Relaxed structures from a DFT study of WC (P-6m2); WC-type structure, in shear on (11-20) along [0001]

They can include metastable forms, forms that only their symmetry keeps from distorting, and reference structures, such as a clean host or a free molecule. Many lattices were held, and may come from another functional.

The crystal (WC), relaxed in r2SCAN with its shear strain held at 1.4% and its other strains free:
{"group": "C2", "cell": {"a": 2.913, "b": 5.044, "c": 2.836, "beta": 90.8}, "sites": [["C", "2b", 0, 0.3333, 0.5], ["W", "2a", 0, 0, 0]]}

The crystal (WC), relaxed in r2SCAN with its shear strain held at 3.5% and its other strains free:
{"group": "C2", "cell": {"a": 2.916, "b": 5.044, "c": 2.836, "beta": 92.0}, "sites": [["C", "2b", 0, 0.3332, 0.5], ["W", "2a", 0, 0.0002, 0]]}

The crystal (WC), relaxed in r2SCAN with its shear strain held at 7% and its other strains free:
{"group": "C2", "cell": {"a": 2.93, "b": 5.044, "c": 2.837, "beta": 93.99}, "sites": [["C", "2b", 0, 0.3326, 0.5], ["W", "2a", 0, 0.0007, 0]]}

The crystal (WC), relaxed in r2SCAN with its shear strain held at 10.5% and its other strains free:
{"group": "C2", "cell": {"a": 2.951, "b": 5.046, "c": 2.838, "beta": 95.95}, "sites": [["C", "2b", 0, 0.3317, 0.5], ["W", "2a", 0, 0.0016, 0]]}

The crystal (WC), relaxed in r2SCAN with its shear strain held at 14% and its other strains free:
{"group": "C2", "cell": {"a": 2.98, "b": 5.049, "c": 2.841, "beta": 97.86}, "sites": [["C", "2b", 0, 0.3306, 0.5], ["W", "2a", 0, 0.0027, 0]]}

The crystal (WC), relaxed in r2SCAN with its shear strain held at 17.5% and its other strains free:
{"group": "C2", "cell": {"a": 3.017, "b": 5.055, "c": 2.842, "beta": 99.72}, "sites": [["C", "2b", 0, 0.3291, 0.5], ["W", "2a", 0, 0.0042, 0]]}

The crystal (WC), relaxed in r2SCAN with its shear strain held at 24.5% and its other strains free:
{"group": "C2", "cell": {"a": 3.107, "b": 5.071, "c": 2.846, "beta": 103.28}, "sites": [["C", "2b", 0, 0.3261, 0.5], ["W", "2a", 0, 0.0072, 0]]}

The crystal (WC), relaxed in r2SCAN with its shear strain held at 28% and its other strains free:
{"group": "C2", "cell": {"a": 3.157, "b": 5.076, "c": 2.851, "beta": 104.97}, "sites": [["C", "2b", 0, 0.3247, 0.5], ["W", "2a", 0, 0.0086, 0]]}

The crystal (WC), relaxed in r2SCAN with its shear strain held at 21% and its other strains free:
{"group": "C2", "cell": {"a": 3.059, "b": 5.062, "c": 2.844, "beta": 101.53}, "sites": [["C", "2b", 0, 0.3277, 0.5], ["W", "2a", 0, 0.0056, 0]]}

The crystal (WC), relaxed in PBEsol with its shear strain held at 1.4% and its other strains free:
{"group": "C2", "cell": {"a": 2.9, "b": 5.022, "c": 2.828, "beta": 90.8}, "sites": [["C", "2b", 0, 0.3333, 0.5], ["W", "2a", 0, 0, 0]]}

The crystal (WC), relaxed in PBEsol with its shear strain held at 3.5% and its other strains free:
{"group": "C2", "cell": {"a": 2.904, "b": 5.023, "c": 2.828, "beta": 92.0}, "sites": [["C", "2b", 0, 0.3332, 0.5], ["W", "2a", 0, 0.0002, 0]]}

The crystal (WC), relaxed in PBEsol with its shear strain held at 7% and its other strains free:
{"group": "C2", "cell": {"a": 2.917, "b": 5.024, "c": 2.829, "beta": 93.99}, "sites": [["C", "2b", 0, 0.3326, 0.5], ["W", "2a", 0, 0.0008, 0]]}

The crystal (WC), relaxed in PBEsol with its shear strain held at 10.5% and its other strains free:
{"group": "C2", "cell": {"a": 2.937, "b": 5.027, "c": 2.83, "beta": 95.95}, "sites": [["C", "2b", 0, 0.3317, 0.5], ["W", "2a", 0, 0.0016, 0]]}

The crystal (WC), relaxed in PBEsol with its shear strain held at 14% and its other strains free:
{"group": "C2", "cell": {"a": 2.966, "b": 5.032, "c": 2.831, "beta": 97.86}, "sites": [["C", "2b", 0, 0.3305, 0.5], ["W", "2a", 0, 0.0028, 0]]}

The crystal (WC), relaxed in PBEsol with its shear strain held at 17.5% and its other strains free:
{"group": "C2", "cell": {"a": 3.002, "b": 5.038, "c": 2.833, "beta": 99.73}, "sites": [["C", "2b", 0, 0.3291, 0.5], ["W", "2a", 0, 0.0042, 0]]}

The crystal (WC), relaxed in PBEsol with its shear strain held at 24.5% and its other strains free:
{"group": "C2", "cell": {"a": 3.089, "b": 5.059, "c": 2.834, "beta": 103.29}, "sites": [["C", "2b", 0, 0.3261, 0.5], ["W", "2a", 0, 0.0073, 0]]}

The crystal (WC), relaxed in PBEsol with its shear strain held at 28% and its other strains free:
{"group": "C2", "cell": {"a": 3.134, "b": 5.07, "c": 2.841, "beta": 105.01}, "sites": [["C", "2b", 0, 0.3245, 0.5], ["W", "2a", 0, 0.0088, 0]]}

The crystal (WC), relaxed in PBEsol with its shear strain held at 21% and its other strains free:
{"group": "C2", "cell": {"a": 3.042, "b": 5.049, "c": 2.833, "beta": 101.55}, "sites": [["C", "2b", 0, 0.3276, 0.5], ["W", "2a", 0, 0.0057, 0]]}

The crystal (WC), relaxed in RPBE with its shear strain held at 1.4% and its other strains free:
{"group": "C2", "cell": {"a": 2.934, "b": 5.081, "c": 2.857, "beta": 90.8}, "sites": [["C", "2b", 0, 0.3333, 0.5], ["W", "2a", 0, 0, 0]]}

The crystal (WC), relaxed in RPBE with its shear strain held at 3.5% and its other strains free:
{"group": "C2", "cell": {"a": 2.938, "b": 5.081, "c": 2.858, "beta": 92.0}, "sites": [["C", "2b", 0, 0.3332, 0.5], ["W", "2a", 0, 0.0002, 0]]}

The crystal (WC), relaxed in RPBE with its shear strain held at 7% and its other strains free:
{"group": "C2", "cell": {"a": 2.951, "b": 5.082, "c": 2.859, "beta": 93.99}, "sites": [["C", "2b", 0, 0.3326, 0.5], ["W", "2a", 0, 0.0007, 0]]}

The crystal (WC), relaxed in RPBE with its shear strain held at 10.5% and its other strains free:
{"group": "C2", "cell": {"a": 2.973, "b": 5.086, "c": 2.86, "beta": 95.95}, "sites": [["C", "2b", 0, 0.3317, 0.5], ["W", "2a", 0, 0.0016, 0]]}

The crystal (WC), relaxed in RPBE with its shear strain held at 14% and its other strains free:
{"group": "C2", "cell": {"a": 3.002, "b": 5.09, "c": 2.861, "beta": 97.86}, "sites": [["C", "2b", 0, 0.3305, 0.5], ["W", "2a", 0, 0.0028, 0]]}

The crystal (WC), relaxed in RPBE with its shear strain held at 17.5% and its other strains free:
{"group": "C2", "cell": {"a": 3.04, "b": 5.097, "c": 2.864, "beta": 99.72}, "sites": [["C", "2b", 0, 0.3291, 0.5], ["W", "2a", 0, 0.0043, 0]]}

The crystal (WC), relaxed in RPBE with its shear strain held at 24.5% and its other strains free:
{"group": "C2", "cell": {"a": 3.128, "b": 5.117, "c": 2.868, "beta": 103.28}, "sites": [["C", "2b", 0, 0.326, 0.5], ["W", "2a", 0, 0.0073, 0]]}

The crystal (WC), relaxed in RPBE with its shear strain held at 21% and its other strains free:
{"group": "C2", "cell": {"a": 3.081, "b": 5.106, "c": 2.865, "beta": 101.54}, "sites": [["C", "2b", 0, 0.3276, 0.5], ["W", "2a", 0, 0.0057, 0]]}
